First-principles data

ScRhPtPd (Pmmm) was studied in optB88-vdW, where its formation enthalpy equals -0.87 eV atom⁻¹. Within r²SCAN, ordered PbBe2S1.5Se1.5 (P3m1) is found to have a formation enthalpy of -0.73 eV atom⁻¹. HfLuB4 (Pmmm) was studied in HSE06 (remark: doubtful: it includes the strain energy of another functional's geometry), where its formation enthalpy equals -0.91 eV atom⁻¹. La3Zn2Ga (Cmmm) was studied in PBEsol, where its formation enthalpy equals -0.37 eV atom⁻¹. Within r²SCAN+rVV10, Rh2Co3Ni (C2/m) (remark: doubtful: it includes the strain energy of another functional's geometry) is found to have a formation enthalpy of 0.02 eV atom⁻¹. Lu3FeSb (Pm-3m) was studied in OFR2, where its formation enthalpy equals -0.16 eV atom⁻¹. ordered HfIn0.5Al0.5 (I-4m2) was studied in WC, where its formation enthalpy equals -0.28 eV atom⁻¹. Within HSE06, Lu2In2S (R-3m) is found to have a formation enthalpy of -0.95 eV atom⁻¹. Within rVV10, MgB2F8 (C2/m) is found to have a formation enthalpy of -3.13 eV atom⁻¹. CaGeF6 (R-3m) was studied in PBEsol, where its formation enthalpy equals -2.99 eV atom⁻¹. PtAl4Ga (P4/mmm) was studied in PET-OMat-S (machine-learned potential), where its formation enthalpy equals -0.47 eV atom⁻¹. Within rVV10, BiSbSTe2 (P2/m) is found to have a formation enthalpy of -0.28 eV atom⁻¹. Ni2Ge (dinickel germanide) (Pmmn) was studied in PET-OMat-S (machine-learned potential), where its formation enthalpy equals -0.27 eV atom⁻¹. In the lab, Ni2Ge (Pnma) shows a formation enthalpy of -110.1 kJ/mol. Sc2SiTe (R3m) was studied in r²SCAN, where its formation enthalpy equals -1.02 eV atom⁻¹. FrK3F4 (Cmmm) was studied in PET-MAD-S 1.6 (machine-learned potential), where its formation enthalpy equals -2.83 eV atom⁻¹. Hf3Zn2Ga (P-3m1) was studied in BEEF-vdW, where its formation enthalpy equals -0.22 eV atom⁻¹. Ge2BiAsTe5 (Cm) was studied in HSE06, where its formation enthalpy equals -0.03 eV atom⁻¹. BaPtAl6 (P4/mmm) was studied in PBEsol, where its formation enthalpy equals -0.49 eV atom⁻¹. TaRuNiZn (F-43m) was studied in RPA@r²SCAN, where its formation enthalpy equals -0.27 eV atom⁻¹. TiCoAg (I4mm) was studied in PET-OMat-S (machine-learned potential), where its formation enthalpy equals -0.09 eV atom⁻¹. Cs2CaTe2 (Ibam) was studied in OFR2, where its formation enthalpy equals -1.36 eV atom⁻¹. Within PBEsol, Li3Tl2Br5 (C2/m) is found to have a formation enthalpy of -1.34 eV atom⁻¹. Within r²SCAN, Ba2Y2Ag2S2TeSe3 (Cm) is found to have a formation enthalpy of -1.81 eV atom⁻¹. Within PET-OMat-S (machine-learned potential), MoHf2C3 (P3m1) is found to have a formation enthalpy of -0.09 eV atom⁻¹. Zr2Pt2GePb (R3m) was studied in SevenNet-0 (machine-learned potential), where its formation enthalpy equals -0.81 eV atom⁻¹. Within r²SCAN, HfCdNAs (R-3m) is found to have a formation enthalpy of -0.89 eV atom⁻¹. Within PBEsol, Li2BaMg2Ga2 (R-3m) is found to have a formation enthalpy of -0.23 eV atom⁻¹. Bi4SSeTe4 (Pm) was studied in PET-OMAD-S+D3(BJ) (machine-learned potential), where its formation enthalpy equals -0.28 eV atom⁻¹. Within r²SCAN, ordered CaSe0.5Te0.5 (R-3m) is found to have a formation enthalpy of -2.10 eV atom⁻¹. Within N12, Zr2PdGe (P4/mmm) is found to have a formation enthalpy of -0.63 eV atom⁻¹. Ag2Al2SeS3 (C2) was studied in PBEsol, where its formation enthalpy equals -0.71 eV atom⁻¹. TaRuAl (Cmcm) was studied in HSE06, where its formation enthalpy equals -0.58 eV atom⁻¹.